formula; case; theory; remark; EB of occupied level 1 (numbered from the HOMO, degenerate levels grouped) [eV]; EB of occupied level 2 (numbered from the HOMO, degenerate levels grouped) [eV]; EB of occupied level 3 (numbered from the HOMO, degenerate levels grouped) [eV]; EB of occupied level 4 (numbered from the HOMO, degenerate levels grouped) [eV]; EB of occupied level 5 (numbered from the HOMO, degenerate levels grouped) [eV]; EB of occupied level 6 (numbered from the HOMO, degenerate levels grouped) [eV]
gaseous ZrCl3(NCO); name: trichloro(isocyanato)zirconium; G0W0@ωB97X-D3(BJ)//ωB97X-D3(BJ); not checked against measurements; 11.7; 12.1; 12.5; 12.7; 13.1; 13.6
gaseous PS; name: phosphorus monosulfide; G0W0@ωB97X-D3(BJ)//ωB97X-D3(BJ); not checked against measurements; 8.1; 11.0; 11.7; 12.0; 12.1; 12.4